BaAu2O2 (I41/amd) | r2SCAN shifted to the HSE06 gap | long-wavelength refractive index 2.41 | electronic contribution to the dielectric constant 5.80 | 589 nm refractive index 2.57 | optical birefringence (λ → ∞) 0.000 | optical birefringence at 589 nm 0.021 | direct absorption edge (α = 1 μm⁻¹) 2.70 eV